r2SCAN+rVV10 on r2SCAN geometries predicts that the recoil ejection of SiH from the surface of Si(111) surface with every top-layer atom capped by a single H (surface-normal impulse toward the vacuum on all of SiH, linked to the slab by 3 Si–Si bonds, its Si located 1.50 Å below the uppermost atom, 1.15 nm² cell at 0 K) (remark: the same calculation in r2SCAN missed its lab check on differences between elements' cohesive energies) has an unrelaxed binding energy of SiH (cost of removal as a neutral unit, all atoms fixed) of 7.11 eV.